Computed values

In the lab, Mo2C (phase not stated) shows a work function of 4.74 eV.
Task: estimate the DFT-PBE result for the (010) facet of orthorhombic Mo<sub>2</sub>C (6.1-Å-thick slab).
Answer: workfunction 4.17 eV

Q: What does DFT-PBEsol give for the (100) facet of monoclinic HfVO<sub>4</sub> (hafnium vanadium oxide) in No. 4 (4.8-Å-thick slab)?
A: The valence band maximum below the vacuum level is 5.12 eV.

Task: estimate the DFT-PBEsol result for orthorhombic HfZr<sub>2</sub>N<sub>3</sub> (hafnium zirconium nitride) in No. 71.
Answer: ΔE<sub>f</sub> -1.98 eV per atom

Q: What does HSE06@PBE give for a 2D form of monoclinic ordered In<sub>0.25</sub>Ga<sub>0.75</sub>Se in No. 8 (number of layers: 1)?
A: The calculated direct band gap is 2.705 eV.

Task: estimate the SevenNet-l3i5 (machine-learned potential) result for the (111) facet of diamond-cubic Ge (H-passivated thin film, t = 6.6 Å).
Answer: surface energy referenced to the bulk and molecular H<sub>2</sub> 0.347 J m-2

Task: estimate the DFT-PBE result for a neutral S-on-W antisite in a sheet of WS2 (36-atom cell, W-rich) (remark: doubtful: it includes the strain energy of another functional's geometry).
Answer: E<sub>form</sub> 7.83 eV

Q: What does RPBE give for Pb incorporated on the La sublattice in hexagonal AuLaO<sub>2</sub> (gold lanthanum oxide) in No. 194 (on 1 of 8 sublattice sites) (remark: doubtful: the moment doesn't fit the electron count, so bands are partly filled on this k-mesh)?
A: The calculated widest band gap in the vicinity of the Fermi level is 2.139 eV and the calculated electronic gap between occupied and empty levels is 0.000 eV.

Q: What does optB88-vdW give for a neutral Cu vacancy in cubic NaCu<sub>2</sub> intermetallic in No. 227 (cell size N<sub>atoms</sub> = 48)?
A: The N(E) within ~0.4 eV of E<sub>F</sub> is 0.271 states/eV per atom.

Q: What does PET-OMat-S+D3(BJ) (machine-learned potential) give for a 2D form of ordered Hf<sub>0.75</sub>Zr<sub>0.25</sub>Se<sub>1.5</sub>S<sub>0.5</sub>?
A: The ΔE<sub>f</sub> is -1.33 eV per atom.

Q: What does DFT (LDA) give for the (001) facet of tetragonal K<sub>2</sub>MnF<sub>4</sub> (potassium manganese fluoride) in No. 139 (19.7-Å-thick slab)?
A: The largest on-site spin moment is 4.857 μB.

Q: What does DFT-PBE give for the (100) surface of RuCoSi2 in P21 (9.1 Å film)?
A: The workfunction is 4.40 eV.

Q: What does DFT-PBE give for C substituting for N (site 4 of 4) in InGa3N4 in Pc (6.25% C)?
A: The lattice constant a is 6.353 Å, the lattice parameter b is 5.741 Å, the cell length c is 6.319 Å, the mean dopant-site bond length (CN = 4) is 2.039 Å and the relative change in volume per atom is 0.645 %.

Q: What does PBE+D3(BJ) give for the neutral W self-interstitial in trigonal ordered W<sub>0.25</sub>Mo<sub>0.75</sub>S<sub>0.75</sub>Se<sub>1.25</sub> in No. 156 (36-atom host supercell, chemical potentials taken from the elemental phases) (remark: doubtful: the cells may differ in a second way, such as a distortion that only some of them made, so their differences needn't come from the stated change)?
A: The E<sub>form</sub> is 4.11 eV.

Q: What does DFT-PBE give for a (010) film of CaSb2 (about 9 Å thick, with Cd for the outermost Ca) (remark: doubtful)?
A: The N(E) within ~0.2 eV of E<sub>F</sub> is 0.458 states/eV per atom.

Q: What does hybrid DFT (HSE06) give for Na8HfO6 in R-3?
A: The calculated energy gap is 4.17 eV.

Q: What does DFT (LDA) give for Br incorporated on the S sublattice in hexagonal ordered GaSe<sub>0.5</sub>S<sub>0.5</sub> in No. 187 (doped with 25% bromine)?
A: The calculated electronic gap between occupied and empty levels is 0.000 eV.

Q: What does DFT (LDA) give for the (100) facet of orthorhombic Mn<sub>2</sub>CuSn intermetallic in No. 40 (8.6-Å-thick slab)?
A: The magnetization M is 1.53 μ_B/atom.

Task: estimate the PET-OMAD-S+D3(BJ) (machine-learned potential) result for ZnSiN2 in R3m (remark: without LO-TO splitting).
Answer: top zone-centre optical mode 1023 cm⁻¹

Q: What does revPBE give for Sn2GeSi in C2/m (remark: doubtful)?
A: The N(E) within ~0.2 eV of E<sub>F</sub> is 0.060 states/eV per atom.

Q: What does DFT (r2SCAN) give for the (010) surface of Mg4ZnO5 in Immm (4.2 Å film)?
A: The surface energy σ is 1.04 J m-2.

Task: estimate the DFT-PBE result for Zn incorporated on the Ga sublattice in rhombohedral ordered Ga<sub>0.5</sub>Al<sub>0.5</sub>Sb in No. 160 (on 1 of 7 sublattice sites).
Answer: calculated widest band gap in the vicinity of the Fermi level 0.264 eV and calculated electronic gap between occupied and empty levels 0.000 eV

Task: estimate the DFT (r2SCAN) result for Si3CSn2 in Imm2.
Answer: N(E) within ~0.2 eV of E<sub>F</sub> 0.113 states/eV per atom

Q: What does DFT-PBE give for La substituting for Ca in C15 CaAl2 in Fd-3m (6.25% La)?
A: The lattice constant a is 8.011 Å, the mean dopant-site bond length (CN = 16) is 3.362 Å and the relative change in volume per atom is -0.001 %.

Q: What does DFT-PBEsol give for a neutral Al vacancy (site 2 of 2) in orthorhombic GaAl<sub>2</sub>B<sub>2</sub>As<sub>5</sub> in No. 44 (cell size N<sub>atoms</sub> = 50) (remark: doubtful)?
A: The net spin magnetisation per cell is 0.215 μB and the largest on-site spin moment is 0.027 μB.